First-principles data

[PET-OMat-S (machine-learned potential)] cubic SrAu4In intermetallic [#216] (remark: without LO-TO splitting): highest Γ-point phonon frequency = 173 1/cm
[BEEF-vdW] Li2MgHgN2 [R3m]: ΔHf = -0.1 eV atom⁻¹
[PBEsol] PdNi2Al [P4/mmm], -0.5% uniaxial strain along [001]: atomic volume = 12 Å^3/atom
[PET-OMat-S (machine-learned potential)] rutile-type RuO2, (001) plane strained biaxially by -2.25%, remaining dimensions unchanged: ΔE vs. the undeformed cell = 19.17 meV per atom, ⟨σ∥⟩ (tension positive) = -13.65 GPa